Relaxed structures from a DFT study of C on N's site at the threading edge (a-type) dislocation in AlN (P63mc)

They can include metastable forms and reference structures, such as a clean host or a free molecule. Learned potentials proposed many of the starting structures, and made any amorphous part.

The defect in the dipole's cell (Al340CN339, charge +1), relaxed in r2SCAN:
680
Lattice="26.4386 0 -0.0002 1.6211 26.9622 -0.0001 0 0 9.9566" pbc="T T T"
Al 1.501 16.704 0
Al 26.293 19.351 0.005
Al 2.858 19.519 0.002
Al 24.418 21.912 0.002
Al 27.524 22.115 -0.001
Al 25.608 24.607 0.001
C 23.393 20.75 1.512
N 8.968 9.054 1.82
N 20.92 19.001 1.83
N 18.95 0.144 1.904
N 22.214 0.134 1.908
N 15.636 0.317 1.9
N 25.528 0.273 1.905
N 2.417 0.457 1.901
N 12.31 0.531 1.899
N 5.73 0.617 1.901
N 9.016 0.66 1.901
N 20.59 2.799 1.898
N 23.825 2.831 1.9
N 17.353 2.863 1.899
N 0.668 2.958 1.9
N 14.057 3.034 1.899
N 3.988 3.134 1.9
N 7.349 3.322 1.903
N 10.703 3.269 1.901
N 19.024 5.494 1.894
N 22.199 5.474 1.894
N 25.388 5.537 1.896
N 15.825 5.599 1.897
N 2.181 5.679 1.901
N 12.552 5.809 1.904
N 5.482 5.902 1.908
N 8.978 6.244 1.93
N 20.659 8.174 1.884
N 23.722 8.194 1.886
N 17.614 8.251 1.883
N 26.77 8.309 1.887
N 14.62 8.422 1.879
N 3.321 8.507 1.882
N 11.735 8.697 1.857
N 6.187 8.79 1.855
N 19.198 10.927 1.875
N 22.18 10.883 1.878
N 25.16 10.973 1.881
N 16.254 11.097 1.875
N 1.657 11.177 1.884
N 13.352 11.335 1.87
N 4.565 11.408 1.873
N 7.471 11.628 1.857
N 10.466 11.599 1.856
N 20.697 13.589 1.866
N 23.646 13.618 1.874
N 17.78 13.768 1.871
N 26.545 13.858 1.887
N 14.876 14.003 1.872
N 3.028 14.063 1.882
N 5.966 14.248 1.873
N 11.956 14.217 1.868
N 8.965 14.302 1.868
N 22.17 16.218 1.851
N 19.294 16.411 1.858
N 25.002 16.526 1.884
N 1.491 16.726 1.889
N 16.402 16.675 1.869
N 4.447 16.894 1.883
N 13.464 16.868 1.872
N 7.452 16.981 1.877
N 10.472 16.973 1.874
N 18.042 19.328 1.858
N 26.282 19.36 1.895
N 2.849 19.528 1.892
N 15.065 19.515 1.873
N 5.9 19.636 1.887
N 12.035 19.631 1.878
N 8.972 19.672 1.882
N 20.154 21.829 1.88
N 24.355 21.788 1.898
N 16.926 22.079 1.886
N 27.517 22.093 1.903
N 4.246 22.238 1.897
N 13.74 22.24 1.887
N 7.411 22.318 1.892
N 10.573 22.321 1.889
N 22.21 24.347 1.919
N 25.58 24.528 1.915
N 18.821 24.562 1.9
N 2.482 24.759 1.905
N 15.497 24.784 1.895
N 5.757 24.906 1.899
N 12.234 24.932 1.895
N 9 24.973 1.896
Al 19.363 18.182 2.446
Al 21.542 20.665 2.438
Al 18.96 1.968 2.476
Al 22.209 1.958 2.479
Al 15.672 2.123 2.476
Al 25.491 2.08 2.48
Al 2.366 2.251 2.48
Al 12.345 2.336 2.477
Al 5.698 2.422 2.478
Al 9.017 2.475 2.477
Al 20.605 4.604 2.478
Al 23.805 4.636 2.48
Al 17.402 4.668 2.478
Al 0.597 4.754 2.481
Al 14.152 4.829 2.48
Al 3.876 4.923 2.482
Al 7.254 5.12 2.494
Al 10.824 5.053 2.508
Al 19.109 7.292 2.48
Al 22.194 7.272 2.481
Al 25.282 7.334 2.484
Al 16.052 7.395 2.481
Al 1.905 7.47 2.486
Al 13.053 7.582 2.483
Al 4.89 7.662 2.486
Al 10.201 7.892 2.486
Al 7.689 7.958 2.495
Al 17.674 10.045 2.478
Al 20.675 9.963 2.48
Al 23.694 9.983 2.483
Al 26.69 10.103 2.484
Al 14.723 10.223 2.475
Al 3.194 10.304 2.481
Al 11.82 10.482 2.471
Al 6.093 10.556 2.476
Al 8.962 10.752 2.471
Al 19.19 12.705 2.475
Al 22.176 12.655 2.48
Al 25.157 12.751 2.485
Al 16.257 12.892 2.472
Al 1.636 12.972 2.483
Al 13.35 13.127 2.471
Al 4.555 13.189 2.48
Al 7.479 13.375 2.478
Al 10.442 13.351 2.475
Al 20.674 15.34 2.477
Al 23.659 15.366 2.49
Al 17.768 15.554 2.468
Al 26.541 15.644 2.489
Al 3.024 15.848 2.485
Al 14.872 15.798 2.47
Al 5.975 16.018 2.481
Al 11.941 15.992 2.474
Al 8.962 16.07 2.477
Al 22.193 17.907 2.498
Al 24.919 18.291 2.495
Al 1.416 18.503 2.492
Al 16.485 18.47 2.464
Al 4.411 18.674 2.483
Al 13.515 18.653 2.471
Al 7.448 18.76 2.478
Al 10.493 18.753 2.475
Al 18.439 21.09 2.456
Al 26.056 21.106 2.502
Al 2.718 21.307 2.484
Al 15.278 21.294 2.465
Al 5.854 21.419 2.48
Al 12.132 21.415 2.471
Al 8.993 21.456 2.475
Al 20.427 23.617 2.465
Al 23.947 23.631 2.491
Al 17.092 23.865 2.467
Al 27.328 23.872 2.486
Al 4.163 24.024 2.481
Al 13.827 24.03 2.47
Al 7.395 24.109 2.477
Al 10.606 24.112 2.474
Al 22.199 26.223 2.477
Al 18.873 26.37 2.474
Al 25.523 26.358 2.477
Al 2.421 26.55 2.482
Al 15.549 26.582 2.473
Al 5.728 26.701 2.478
Al 12.258 26.733 2.474
Al 9.002 26.774 2.475
N 10.235 7.811 4.342
N 7.66 7.857 4.344
N 8.957 10.722 4.328
N 22.171 17.892 4.329
N 19.318 18.149 4.313
N 18.96 1.986 4.389
N 22.211 1.979 4.39
N 15.671 2.145 4.388
N 25.495 2.111 4.387
N 2.364 2.279 4.389
N 5.699 2.446 4.393
N 12.34 2.362 4.391
N 9.016 2.497 4.392
N 20.607 4.616 4.383
N 17.406 4.68 4.383
N 23.805 4.651 4.384
N 0.593 4.774 4.384
N 14.155 4.847 4.387
N 3.867 4.943 4.389
N 7.256 5.144 4.395
N 10.795 5.093 4.393
N 19.115 7.29 4.373
N 22.195 7.273 4.375
N 25.277 7.335 4.375
N 16.065 7.386 4.37
N 1.888 7.462 4.372
N 4.854 7.635 4.365
N 13.081 7.557 4.363
N 17.669 10.03 4.365
N 20.675 9.956 4.368
N 23.697 9.977 4.371
N 26.694 10.091 4.372
N 14.716 10.201 4.364
N 3.196 10.286 4.369
N 6.094 10.527 4.354
N 11.814 10.453 4.355
N 22.179 12.648 4.365
N 19.179 12.688 4.359
N 25.169 12.74 4.37
N 16.24 12.869 4.361
N 1.645 12.957 4.373
N 13.334 13.104 4.36
N 4.564 13.171 4.366
N 10.43 13.33 4.351
N 7.482 13.356 4.353
N 20.669 15.323 4.351
N 23.671 15.362 4.365
N 17.751 15.528 4.353
N 26.536 15.64 4.377
N 3.026 15.836 4.374
N 14.857 15.776 4.36
N 5.977 16.007 4.366
N 11.93 15.976 4.36
N 8.958 16.059 4.361
N 24.893 18.328 4.374
N 1.398 18.507 4.382
N 16.472 18.451 4.355
N 13.51 18.643 4.364
N 4.404 18.67 4.378
N 10.49 18.748 4.368
N 7.445 18.757 4.372
N 21.66 20.606 4.368
N 18.491 21.08 4.382
N 25.959 21.14 4.394
N 2.686 21.313 4.391
N 15.297 21.296 4.378
N 5.843 21.426 4.384
N 12.138 21.42 4.377
N 8.991 21.463 4.379
N 20.467 23.635 4.392
N 23.961 23.669 4.393
N 17.106 23.882 4.384
N 27.311 23.895 4.401
N 4.153 24.041 4.392
N 13.831 24.046 4.382
N 7.392 24.124 4.386
N 10.606 24.127 4.383
N 22.203 26.243 4.398
N 18.878 26.39 4.392
N 25.53 26.405 4.388
N 2.418 26.578 4.392
N 15.548 26.606 4.388
N 5.727 26.725 4.391
N 9.001 26.794 4.388
N 12.256 26.754 4.387
Al 12.558 5.817 4.941
Al 5.466 5.911 4.939
Al 8.966 6.302 4.864
Al 8.964 8.994 4.941
Al 20.814 18.972 4.931
Al 18.939 0.181 4.965
Al 22.215 0.181 4.97
Al 15.629 0.346 4.963
Al 25.543 0.329 4.971
Al 2.424 0.493 4.97
Al 5.733 0.642 4.965
Al 12.306 0.556 4.962
Al 9.015 0.68 4.962
Al 20.588 2.824 4.966
Al 17.347 2.888 4.963
Al 23.829 2.862 4.966
Al 0.673 2.993 4.965
Al 14.054 3.06 4.96
Al 3.989 3.163 4.963
Al 7.349 3.346 4.956
Al 10.7 3.3 4.954
Al 19.026 5.505 4.963
Al 22.199 5.487 4.965
Al 15.832 5.609 4.958
Al 25.386 5.552 4.963
Al 2.172 5.694 4.959
Al 17.614 8.243 4.965
Al 20.659 8.171 4.967
Al 23.721 8.192 4.968
Al 26.768 8.302 4.969
Al 14.624 8.406 4.964
Al 3.315 8.491 4.967
Al 11.731 8.665 4.955
Al 6.192 8.75 4.957
Al 19.188 10.91 4.967
Al 22.18 10.87 4.971
Al 25.167 10.957 4.973
Al 16.241 11.075 4.963
Al 1.668 11.155 4.97
Al 13.337 11.31 4.96
Al 4.578 11.383 4.967
Al 7.48 11.597 4.962
Al 10.451 11.568 4.959
Al 20.684 13.564 4.971
Al 23.653 13.597 4.978
Al 17.759 13.741 4.961
Al 26.561 13.831 4.975
Al 3.046 14.039 4.973
Al 14.855 13.976 4.96
Al 5.98 14.227 4.968
Al 11.939 14.194 4.962
Al 8.964 14.284 4.963
Al 22.155 16.186 4.984
Al 19.268 16.38 4.957
Al 25.008 16.496 4.989
Al 16.383 16.649 4.958
Al 1.503 16.705 4.983
Al 13.451 16.849 4.962
Al 4.459 16.877 4.975
Al 7.457 16.969 4.969
Al 10.468 16.96 4.965
Al 18.02 19.301 4.956
Al 26.295 19.353 5.006
Al 2.855 19.518 4.985
Al 15.06 19.502 4.962
Al 5.905 19.632 4.974
Al 12.035 19.625 4.965
Al 8.974 19.669 4.968
Al 20.244 21.818 4.951
Al 16.948 22.086 4.96
Al 27.521 22.12 5
Al 13.747 22.249 4.963
Al 4.245 22.25 4.979
Al 7.413 22.328 4.97
Al 10.577 22.329 4.966
Al 22.188 24.42 4.977
Al 18.82 24.583 4.964
Al 25.623 24.644 4.992
Al 2.493 24.797 4.979
Al 15.497 24.805 4.963
Al 5.763 24.93 4.971
Al 12.233 24.95 4.964
Al 9.002 24.991 4.966
Al 23.335 19.096 5.054
Al 24.467 22.044 5.111
N 11.735 8.697 6.836
N 6.187 8.791 6.833
N 8.968 9.053 6.798
N 13.351 11.334 6.849
N 7.471 11.628 6.835
N 10.466 11.599 6.835
N 20.692 13.586 6.846
N 17.773 13.758 6.847
N 11.955 14.217 6.846
N 8.965 14.302 6.846
N 22.151 16.223 6.84
N 19.267 16.39 6.835
N 16.391 16.672 6.849
N 13.458 16.868 6.85
N 20.765 18.95 6.782
N 17.989 19.322 6.84
N 15.044 19.517 6.849
N 22.216 0.15 6.887
N 18.95 0.151 6.883
N 15.638 0.314 6.879
N 25.537 0.295 6.883
N 2.419 0.461 6.88
N 12.311 0.53 6.877
N 5.73 0.617 6.879
N 9.016 0.66 6.879
N 20.588 2.804 6.877
N 23.826 2.837 6.879
N 17.352 2.865 6.877
N 0.672 2.966 6.878
N 14.058 3.033 6.877
N 3.989 3.136 6.879
N 7.349 3.322 6.881
N 10.703 3.268 6.879
N 19.023 5.495 6.872
N 22.199 5.476 6.872
N 25.389 5.539 6.875
N 15.825 5.599 6.875
N 2.182 5.682 6.879
N 12.552 5.808 6.882
N 5.483 5.902 6.886
N 8.978 6.243 6.908
N 20.659 8.175 6.863
N 23.722 8.196 6.865
N 17.613 8.251 6.861
N 26.77 8.311 6.866
N 14.619 8.421 6.858
N 3.322 8.509 6.86
N 19.196 10.925 6.853
N 22.18 10.885 6.857
N 25.159 10.977 6.861
N 16.252 11.093 6.853
N 1.657 11.179 6.862
N 4.565 11.409 6.851
N 23.643 13.627 6.854
N 26.545 13.862 6.866
N 14.873 14 6.851
N 3.029 14.064 6.86
N 5.966 14.248 6.851
N 25.002 16.545 6.874
N 1.493 16.729 6.868
N 4.448 16.894 6.862
N 7.452 16.981 6.856
N 10.47 16.973 6.852
N 23.355 19.207 6.893
N 26.304 19.372 6.874
N 2.855 19.528 6.871
N 5.901 19.636 6.865
N 12.028 19.632 6.856
N 8.969 19.672 6.86
N 20.222 21.808 6.855
N 24.374 21.943 6.89
N 16.938 22.077 6.862
N 27.511 22.098 6.885
N 4.242 22.238 6.876
N 13.742 22.241 6.865
N 7.41 22.319 6.87
N 10.573 22.322 6.867
N 22.215 24.379 6.9
N 18.833 24.551 6.881
N 25.606 24.603 6.898
N 2.485 24.765 6.884
N 15.501 24.782 6.873
N 5.757 24.907 6.878
N 12.234 24.932 6.873
N 9 24.974 6.875
Al 11.819 10.481 7.449
Al 8.961 10.751 7.45
Al 13.348 13.125 7.45
Al 17.751 15.539 7.447
Al 14.863 15.795 7.449
Al 19.285 18.154 7.44
Al 16.451 18.467 7.446
Al 21.536 20.518 7.406
Al 18.45 21.073 7.427
Al 25.967 21.139 7.45
Al 15.28 21.293 7.441
Al 12.131 21.415 7.448
Al 20.458 23.608 7.446
Al 17.098 23.862 7.445
Al 13.828 24.03 7.448
Al 18.959 1.971 7.455
Al 22.208 1.966 7.458
Al 15.673 2.121 7.454
Al 25.496 2.091 7.46
Al 2.367 2.253 7.459
Al 12.346 2.336 7.455
Al 5.699 2.422 7.456
Al 9.018 2.475 7.455
Al 20.604 4.607 7.457
Al 23.805 4.64 7.459
Al 17.402 4.669 7.456
Al 0.598 4.758 7.46
Al 14.152 4.829 7.458
Al 3.876 4.924 7.461
Al 7.254 5.121 7.473
Al 10.825 5.052 7.486
Al 19.109 7.293 7.459
Al 22.194 7.273 7.46
Al 25.282 7.336 7.462
Al 16.051 7.395 7.46
Al 1.905 7.472 7.464
Al 13.052 7.581 7.462
Al 4.89 7.663 7.464
Al 10.201 7.891 7.464
Al 7.689 7.958 7.473
Al 17.673 10.044 7.456
Al 20.675 9.963 7.458
Al 23.694 9.986 7.461
Al 26.689 10.105 7.463
Al 14.721 10.221 7.454
Al 3.194 10.305 7.46
Al 6.093 10.556 7.454
Al 19.187 12.702 7.454
Al 22.176 12.659 7.459
Al 25.155 12.758 7.464
Al 16.252 12.886 7.451
Al 1.634 12.975 7.462
Al 4.554 13.189 7.458
Al 7.479 13.374 7.456
Al 10.441 13.35 7.454
Al 20.665 15.34 7.455
Al 23.653 15.387 7.467
Al 26.531 15.657 7.468
Al 3.022 15.849 7.463
Al 5.974 16.018 7.459
Al 11.937 15.991 7.453
Al 8.961 16.07 7.456
Al 22.139 17.941 7.462
Al 24.888 18.35 7.481
Al 1.412 18.513 7.471
Al 4.412 18.674 7.462
Al 13.503 18.653 7.45
Al 7.447 18.76 7.457
Al 10.489 18.753 7.453
Al 2.705 21.309 7.462
Al 5.851 21.419 7.457
Al 8.992 21.457 7.453
Al 23.974 23.642 7.467
Al 27.321 23.88 7.461
Al 4.161 24.025 7.459
Al 7.395 24.109 7.455
Al 10.606 24.113 7.452
Al 22.201 26.232 7.457
Al 18.878 26.365 7.451
Al 25.533 26.39 7.465
Al 2.421 26.555 7.46
Al 15.55 26.581 7.451
Al 5.728 26.702 7.456
Al 12.259 26.733 7.452
Al 9.002 26.774 7.454
N 16.065 7.386 9.348
N 4.853 7.636 9.343
N 13.081 7.557 9.342
N 10.235 7.811 9.321
N 7.66 7.857 9.322
N 17.67 10.031 9.344
N 20.675 9.956 9.346
N 23.697 9.978 9.349
N 14.716 10.201 9.343
N 3.195 10.286 9.348
N 6.093 10.527 9.333
N 11.814 10.453 9.333
N 8.957 10.722 9.307
N 22.18 12.65 9.343
N 19.182 12.691 9.339
N 25.167 12.742 9.348
N 16.24 12.867 9.34
N 13.333 13.103 9.339
N 4.564 13.17 9.344
N 10.43 13.33 9.329
N 7.482 13.355 9.331
N 20.675 15.335 9.331
N 23.669 15.368 9.342
N 17.749 15.524 9.333
N 14.856 15.775 9.339
N 5.977 16.006 9.345
N 11.929 15.976 9.338
N 8.958 16.059 9.34
N 22.198 17.938 9.34
N 19.308 18.141 9.319
N 16.465 18.45 9.338
N 13.507 18.642 9.344
N 10.489 18.748 9.347
N 21.528 20.582 9.266
N 18.459 21.084 9.348
N 18.96 1.984 9.369
N 22.211 1.975 9.37
N 15.671 2.145 9.366
N 25.493 2.106 9.369
N 2.364 2.278 9.368
N 5.699 2.446 9.371
N 12.339 2.362 9.369
N 9.016 2.497 9.371
N 20.608 4.614 9.362
N 23.805 4.649 9.363
N 17.406 4.679 9.362
N 0.592 4.772 9.364
N 14.155 4.847 9.365
N 3.867 4.943 9.367
N 7.256 5.144 9.374
N 10.795 5.093 9.371
N 19.115 7.29 9.351
N 22.195 7.273 9.353
N 25.277 7.334 9.354
N 1.887 7.462 9.351
N 26.693 10.091 9.35
N 1.643 12.959 9.352
N 26.531 15.646 9.358
N 3.026 15.835 9.353
N 24.879 18.347 9.376
N 1.404 18.504 9.367
N 4.407 18.669 9.357
N 7.445 18.757 9.351
N 26.002 21.132 9.366
N 2.696 21.313 9.371
N 15.289 21.297 9.354
N 5.846 21.426 9.362
N 12.135 21.42 9.355
N 8.991 21.463 9.357
N 20.46 23.631 9.372
N 23.957 23.63 9.405
N 17.102 23.884 9.363
N 27.313 23.894 9.381
N 4.154 24.042 9.371
N 13.83 24.047 9.361
N 7.392 24.124 9.365
N 10.606 24.127 9.361
N 22.204 26.234 9.382
N 18.877 26.39 9.368
N 25.526 26.391 9.382
N 2.418 26.578 9.372
N 15.547 26.607 9.366
N 5.727 26.725 9.369
N 9.001 26.795 9.367
N 12.256 26.755 9.365
Al 8.966 6.302 9.843
Al 23.319 19.344 9.85
Al 18.94 0.177 9.942
Al 22.214 0.174 9.948
Al 15.628 0.346 9.94
Al 25.54 0.32 9.95
Al 2.423 0.492 9.948
Al 5.733 0.642 9.943
Al 12.305 0.557 9.94
Al 9.015 0.681 9.94
Al 20.588 2.822 9.944
Al 17.348 2.887 9.941
Al 23.828 2.86 9.945
Al 0.672 2.991 9.944
Al 14.054 3.06 9.938
Al 3.989 3.163 9.941
Al 7.349 3.346 9.934
Al 10.7 3.3 9.932
Al 19.026 5.504 9.941
Al 22.199 5.487 9.943
Al 15.832 5.609 9.936
Al 25.386 5.551 9.942
Al 2.171 5.693 9.937
Al 12.558 5.817 9.92
Al 5.466 5.91 9.918
Al 17.615 8.244 9.943
Al 20.659 8.172 9.945
Al 23.721 8.192 9.946
Al 26.767 8.302 9.947
Al 14.624 8.406 9.942
Al 3.315 8.491 9.945
Al 11.731 8.665 9.933
Al 6.192 8.75 9.935
Al 8.964 8.994 9.92
Al 19.189 10.912 9.945
Al 22.18 10.872 9.948
Al 16.241 11.074 9.942
Al 1.667 11.157 9.948
Al 13.337 11.309 9.939
Al 4.578 11.383 9.945
Al 7.48 11.597 9.94
Al 10.451 11.568 9.938
Al 20.688 13.573 9.946
Al 17.758 13.739 9.941
Al 26.557 13.837 9.95
Al 14.855 13.976 9.939
Al 5.979 14.226 9.946
Al 11.939 14.194 9.94
Al 8.964 14.284 9.941
Al 22.164 16.219 9.947
Al 19.267 16.374 9.938
Al 24.996 16.525 9.941
Al 16.382 16.648 9.936
Al 13.45 16.848 9.941
Al 7.457 16.969 9.947
Al 10.468 16.96 9.943
Al 20.815 18.969 9.911
Al 18.013 19.308 9.929
Al 15.057 19.503 9.942
Al 12.033 19.625 9.944
Al 8.974 19.669 9.947
Al 20.206 21.806 9.904
Al 16.935 22.088 9.935
Al 13.743 22.249 9.941
Al 7.414 22.328 9.948
Al 10.576 22.33 9.944
Al 22.186 24.402 9.946
Al 18.817 24.584 9.939
Al 15.495 24.807 9.94
Al 5.763 24.93 9.949
Al 9.002 24.992 9.944
Al 12.233 24.95 9.942
Al 25.167 10.959 9.95
Al 23.652 13.605 9.952
Al 3.045 14.039 9.95
Al 4.459 16.876 9.953
Al 5.906 19.632 9.952
Al 4.249 22.25 9.954
Al 2.491 24.795 9.954
